Calculated properties

reaction C2H4* → 2 CH2* on Ni-terminated δ-Ni2Si(100) (axes b < a < c)
functional: r2SCAN+rVV10//rev-vdW-DF2
remark: not checked against measurements
reaction energy (each species adsorbed separately): 0.94 eV

Si_Rh defect 4.3 Å beneath the Al/Rh-terminated (110) surface of RhAl
functional: r2SCAN+rVV10 on rescaled rev-vdW-DF2 geometries
remark: the same calculation in rev-vdW-DF2 missed its lab check on pure metals
substitution energy (Si taken from solid Si, Rh returned to solid Rh): 3.75 eV

bcc Mo(110) / 4 atomic planes of CsCl-type RuAl(110) / bcc Mo(110) junction, listed from the bottom up, matched at 4:2:4 surface cells, strained by up to 2.8%, close-packed rows parallel
functional: RPBE
remark: the same calculation in r2SCAN missed its lab check; an idealized interface
work of adhesion (between the RuAl and the upper Mo): 4.82 J/m²

cubic Al₃Sc (scandium trialuminide) in Pm3̄m, No. 221, vacancy-mediated Mn diffusion, on Al's site, paired with a vacancy of Al, rich limits set by the pure elements or spontaneous vacancies, ignoring other compounds
functional: PBEsol on r2SCAN geometries
remark: the same calculation in r2SCAN missed its lab check; diffusion in real samples may be far faster
activation energy of diffusion with equilibrium vacancies (Al-rich): 2.97 eV
activation energy of diffusion with equilibrium vacancies (Sc-rich): 2.34 eV

bare, unpassivated NiSi(010) (space group No. 62, Pnma setting, b shortest), surface Ni atom (bonded to H and 5 Si, and to Si of the adsorbate; 0.2 Å above the adsorbate-free surface's top heavy atom) beside reacted SiH3Cl (split into SiH3 (on Ni and Si) and Cl (on Si)), coverage 0.89 per nm²
functional: r2SCAN on r2SCAN+rVV10 geometries
remark: the thin slab distorts; the surface is metastable, as it has a lower form; other products may be lower
Bader charge of Ni (ground state): -0.20 e
Bader charge of Ni (with the core hole, counting its charge): 0.12 e

gas-phase reaction Rh(CH2CHCHCH2)Cp → RhCp + CH2CHCHCH2
functional: ωB97M(2)//PBE0-D3(BJ)
remark: not checked against measurements
reaction enthalpy at 298 K: 366.3 kJ/mol

Ru(0001) surface with a monolayer of hydrogen adsorbed at fcc hollow sites, N atom (bonded to H, 2 C and Hf) of intact adsorbed Hf(NMe2)4, coverage 0.99 per nm²
functional: r2SCAN+rVV10
remark: partly dissociated, with a bond stretched by over 18%; a bond of the surface opens
bond length N-H: 1.03 Å
bond length N-C: 1.47 Å
bond length N-Hf: 2.52 Å
height above the adsorbate-free surface's top heavy atom: 3.2 Å

amorphous mixed oxide of indium, gallium and zinc in the atomic proportions 10:1:1, O atom (bonded to 3 In; 3.19 Å from the defect) at an O vacancy holding one H (charge +1; as H on metal; the missing O was bonded to 3 In and 1 Zn; nearest metals In at 2.1 Å, In at 2.2 Å, Zn at 2.4 Å, In at 2.8 Å and In at 3.4 Å)
functional: r2SCAN
remark: not checked against measurements; a learned potential made the glass; without the cell's charged background, about 0.2 eV higher per unit of positive charge; with the core hole its sign may differ
initial-state O 1s binding-energy shift (relative to its element's mean in the defect-free film): 0.18 eV
initial-state O 1s binding-energy shift (relative to the same atom without the defect): 0.19 eV

SiH₃SiH₂SiH₂ adsorbate on the silicon-terminated (111) face of CoSi₂ already covered by 16.1 additional silicon atoms per square nanometer, 1.12 nm² cell
functional: optB88-vdW//rev-vdW-DF2
remark: the same calculation in rev-vdW-DF2 missed its lab check on clean surfaces; a pose with a barely broken bond is lower; an adsorbed state may be short-lived
change in adsorption energy from the clean surface (positive if weaker): 0.07 eV

amorphous Al₂O₃ surface with an OH density of 7.2 nm⁻², reaction C6H5S* + H2 → PhSH + H* at a full inhibitor layer of benzenethiol (bound by PhSH + OH* → C6H5S* + H2O; 2.7 per nm²), 1.11 nm² cell, gas at 10 Pa
functional: transition-state theory on HSE06-D3(BJ)//r2SCAN+rVV10
remark: r2SCAN+rVV10 missed its lab check on layers' densities and losses; a higher saddle may lie on the way; includes a surface proton's move; one patch of a glass that a learned potential made; other bonds change too; the loss may only thin the layer; the reference surface relaxed to a lower form; the slab has a lower form
log10 of the net rate per site in s⁻¹, ignoring competing reactions (150 °C): -15.1
log10 of the net rate per site in s⁻¹, ignoring competing reactions (250 °C): -10.8
log10 of the net rate per site in s⁻¹, ignoring competing reactions (350 °C): -8.1
log10 of the net rate per site in s⁻¹, ignoring competing reactions (450 °C): -6.5

AlN(101̄0) slab with a single H adsorbed on every top-layer N and a single NH₂ on every top-layer Al, band of the scissor of NH2 bonded to Al and Hf (mixed with the scissor of NH2 bonded to Al; one mode per cell) at the reacting site after the step N-H* + HfCl4 → N-HfCl3* + HCl, 0.9 nm² cell
functional: r2SCAN+rVV10
remark: noisy force constants; the product may have lower forms
harmonic wavenumber: 1545 cm-1
harmonic wavenumber with D in place of H: 1137 cm-1

hydrogenated amorphous silicon carbonitride (SiCN:H) with 39% H (modelled as Si36N22C28H54), reaction Si-CH3 + HBr → Si-Br + CH4 of one molecule with one Si-CH3 bond, at one 1.87 Å bond picked for a low product, with the attacked Si bonded to 2 N and 2 C, and the leaving C to 3 H and 1 Si at angles of 110°, 111° and 113° to the bond
functional: rev-vdW-DF2 on r2SCAN+rVV10 geometries
remark: not checked against measurements; the glass is a bond-switching model
energy of the molecule beside the bond before it reacts (relative to the free gas and the empty glass): 0.27 eV

gaseous 2-dimethylaminoethanol (Hdmae), C atom (bonded to 2 H, O and C), isolated molecule
functional: r2SCAN on r2SCAN+rVV10 geometries
Bader charge of C (ground state): 0.59 e
Bader charge of C (with the core hole, counting its charge): -0.54 e

amorphous organosilicate dielectric (SiCOH) with a CH₂ bridge fraction of 0.25 (model composition Si₃₂C₁₆O₄₈H₃₂), reaction Si-C + HCl → Si-Cl + H-C of one molecule with one Si-C bond, at one 1.86 Å bond picked as typical, with the attacked Si bonded to 2 O and 2 C, and the leaving C to 2 H and 2 Si at angles of 107°, 110° and 115° to the bond
functional: transition-state theory on r2SCAN+rVV10
remark: not checked against measurements; the glass is a bond-switching model; rough, as the saddle's unstable mode wasn't resolved; no tunnelling or back reaction
log10 of the prefactor in s⁻¹ (including the zero-point term, 25 °C): 12.0
log10 of the rate constant in s⁻¹ (once the molecule is beside the bond, 400 °C): -0.8
log10 of the rate per bond in s⁻¹ (in equilibrium with the gas at 1 bar, 400 °C): -8.8
log10 of the prefactor in s⁻¹ (including the zero-point term, 400 °C): 12.3
log10 of the rate constant in s⁻¹ (once the molecule is beside the bond, 900 °C): 4.9
log10 of the rate per bond in s⁻¹ (in equilibrium with the gas at 1 bar, 900 °C): -2.7

amorphous mixed oxide of indium, gallium and zinc in the atomic proportions 4:2:3, In atom (bonded to 6 O at 2.14 to 2.45 Å), defect-free, quenched sample 4
functional: LAK on r2SCAN geometries
remark: such values missed their lab check, which had only other elements; a learned potential made the glass; the sign means little, as η is near 1
quadrupole coupling C_Q of ¹¹⁵In: 227 MHz

one Ag atom on suspended single-layer 1H-WS₂ with two adjacent S2 double vacancies, each an empty column
functional: RPBE on r2SCAN+rVV10 geometries
remark: the same calculation in r2SCAN+rVV10 missed its lab check
binding energy (at its deepest site, against the free atom, positive if bound): 1.56 eV
energy relative to the free atom (at the transition state for passing through): 2.39 eV
energy relative to an adatom on the pristine sheet (at its deepest site): -1.53 eV
energy relative to an adatom on the pristine sheet (at the transition state for passing through): 2.42 eV

monoclinic InGaZnO₄ (IGZO) in P2/m, No. 10, Pt substituting for Ga, with its cations ordered, in its lowest form at each charge
functional: HSE06
remark: not checked against measurements
lowest principal value of the elastic dipole (positive if it expands the crystal) (charge -1, Fermi level at the valence band top): 3.4 eV
middle principal value of the elastic dipole (positive if it expands the crystal) (charge -1, Fermi level at the valence band top): 7.7 eV
highest principal value of the elastic dipole (positive if it expands the crystal) (charge -1, Fermi level at the valence band top): 18.3 eV

β-Si3N4 in P63/m, interstitial As, charge +2, 1 unpaired electron, no free-carrier scattering, 1e20 defects/cm³, averaged over directions
functional: HSE06 (partly with r2SCAN force constants) + T-matrix and Boltzmann transport
remark: the same calculation in r2SCAN missed its lab check on dopants that give free carriers; the defect's scattering is probably a little low; leaves out scattering by the defect's spin or reorientation; this method makes the pure crystal's conductivity far too high; a defect's relative effect may be much too large; rough, as an atom is too loosely held to be harmonic
reduction of the lattice thermal conductivity at 300 K: 41 %

non-crystalline SiO₂ carrying 4.1 Si-CH₃ terminations per nm² of surface, N atom (in a molecule with no bond to the surface; bonded to 2 C and Si; one of 2 alike) of intact adsorbed SiH2(NEt2)2, coverage 0.69 per nm²
functional: r2SCAN ΔSCF on r2SCAN+rVV10 geometries
remark: not checked against measurements; one small patch, and a learned potential made the glass
core-level N 1s binding-energy shift (relative to N bonded to 2 C and Si in gaseous SiH2(NEt2)2): -0.93 eV
initial-state part of the N 1s shift (relative to N bonded to 2 C and Si in gaseous SiH2(NEt2)2): -0.26 eV
final-state (screening) part of the N 1s shift (relative to N bonded to 2 C and Si in gaseous SiH2(NEt2)2): -0.67 eV

the gas-phase dissociative electron attachment e⁻ + NH2Br → NHBr + H⁻
functional: B2GP-PLYP-D3(BJ)//ωB97X-D3(BJ)
remark: not checked against measurements
thermochemical threshold energy at 0 K: 3.38 eV

gas-phase dissociative electron attachment e⁻ + CH2=C=CH2 → CH2C≡CH⁻ + H, parent molecule: allene
functional: CCSD(T)//ωB97X-D3(BJ)
remark: not checked against measurements
thermochemical threshold energy at 0 K: 2.94 eV

Ni at the Cu/TaN coincidence phase boundary, (111) plane of Cu against the N-terminated (0001) plane of WC-type TaN, one solute atom per 0.66 nm², matched at 4:3 surface cells, rotated by 30°, TaN strained by -0.6% and -0.6%
functional: RPBE
remark: the same calculation in r2SCAN missed its lab check; an idealized interface, with no sites tried inside the TaN; the fracture surfaces are metastable
Rice-Wang change in the work of separation per solute atom (negative if embrittling) (solute on the Cu fracture surface): 0.14 eV

gaseous HOCO, name: hydroxyformyl radical
functional: ωB97X-D3(BJ)
O-H bond length: 0.975 Å
shortest C-O bond length: 1.181 Å
longest C-O bond length: 1.327 Å

the reactant complex of the gas-phase abstraction Al(CH3CH(CH3)O)(CH3)2 + CH3 → Al(CH3CH(CH3)O)(CH2)(CH3) + CH4, doublet
functional: ωB97X-D3(BJ)
entropy at 298 K and 1 bar relative to the separated reactants: -135.3 J/(mol K)
Al-C distance (additional bond between the two reactants): 2.47 Å
Al-C Mayer bond order (additional bond between the two reactants): 0.37
total Hirshfeld charge on the first reactant's atoms: -0.16 e
net spin population on the first reactant's atoms: 0.19